formula  space group  case  theory  result
CrFeNi8  P4/m  1 + 1 superlattice  SevenNet-l3i5 (machine-learned potential)  shear modulus (Hill average) 80.01 GPa; Young's modulus (Hill average) 211.6 GPa; Poisson's ratio (Hill average) 0.322; longitudinal speed of sound in a polycrystal 5.895 km/s; transverse speed of sound in a polycrystal 3.019 km/s; elastic Debye temperature 453.8 K
CdZnK2F6  No. 123  1:1 superlattice  PBEsol  formation energy -2.47 eV/atom
NbHfSeSTe2  No. 156  1:1 superlattice  LDA  density of states within about 0.4 eV of the Fermi level 0.500 states/eV per atom
NiMnZr8  No. 12  2:2 superlattice  r2SCAN  mean distance from Mn to its 8 nearest neighbours 2.743 Å